DFT results

crystal & space group & theory & cell volume per atom [Å3/atom] \\
\hline
Pb31MnSe32 & Pm-3m, no. 221 & r2SCAN+rVV10 & 28.7 \\